According to PET-OMat-S+D3(BJ) (machine-learned potential), Y substituting for La in a sheet of LaFI2 (1 in 9) has a substitution energy of 0.59 eV.
At the DFT (r2SCAN) level, the Hg_Zn defect (site 3 of 3) in Zn7Al [P-6m2, #187] (1 in 21) shows a substitution energy of 0.15 eV.